DFT results

(11-20)-oriented RhKF6 surface in R-3m, no. 166, 11.3 Å thick film by SevenNet-l3i5 (machine-learned potential) -> surface formation energy 0.09 J/m^2
AgSbS2 in Pnma, (010) surface, 9.6 Å film by r²SCAN+D3(BJ)-ATM+SOC (remark: doubtful: it includes the strain energy of another functional's geometry) -> surface formation energy 0.34 J/m^2
(100)-oriented Pb4STe3 surface in C2/m, no. 12, 21.8 Å thick film by rSCAN (remark: doubtful: it includes the strain energy of another functional's geometry) -> surface formation energy 0.40 J/m^2
TaNi2Al5 in I4/mmm, (100) surface, 9.8 Å film by PET-OMat-S (machine-learned potential) -> surface formation energy 1.73 J/m^2
(10-10)-oriented ZnYMg surface in P-62m, no. 189, 6.4 Å thick film by DFT (PBEsol) -> surface formation energy 1.32 J/m^2
HfW2TiO8 in Imm2, (010) surface, 10.2 Å film by DFT (PBEsol) -> surface formation energy 0.96 J/m^2
(110)-oriented Al3Ni2Rh surface in P4/mmm, no. 123, 12.3 Å thick film by TM (remark: doubtful: it includes the strain energy of another functional's geometry) -> surface formation energy 2.14 J/m^2
(001)-oriented Zr4ScN4 surface in I4/m, no. 87, 9.1 Å thick film by PET-MAD-S 1.6 (machine-learned potential) -> surface formation energy 1.70 J/m^2
(100)-oriented Ni2PdTi2 surface in P4/mbm, no. 127, 13.5 Å thick film by r2SCAN meta-GGA -> surface formation energy 2.37 J/m^2
(11-20)-oriented AuK2Cs3As2 surface in R-3m, no. 166, 8.9 Å thick film by r²SCAN+SOC (remark: doubtful: it includes the strain energy of another functional's geometry) -> surface formation energy 0.36 J/m^2
CaSc2Pd2 in P4/mbm, (100) surface, 3.9 Å film by r2SCAN meta-GGA -> surface formation energy 1.23 J/m^2
MnRuCoSn in F-43m, (110) surface, 8.6 Å film by r2SCAN meta-GGA (remark: doubtful) -> surface formation energy 1.74 J/m^2
Sc4InBiN2 in P-6m2, (11-20) surface, 4.9 Å film by r2SCAN meta-GGA -> surface formation energy 1.31 J/m^2
(010)-oriented Al3Pt2La2Mg surface in Cm, no. 8, 4.3 Å thick film by HSE06 hybrid DFT (remark: doubtful: it includes the strain energy of another functional's geometry) -> surface formation energy 1.33 J/m^2
(110)-oriented SnPb4S5 surface in I4/m, no. 87, 19.7 Å thick film by HISS (remark: doubtful: it includes the strain energy of another functional's geometry) -> surface formation energy 0.18 J/m^2
(110)-oriented ZnCdS2 surface in I-42d, no. 122, 6.0 Å thick film by vdW-DF-cx (remark: doubtful: it includes the strain energy of another functional's geometry) -> surface formation energy 0.69 J/m^2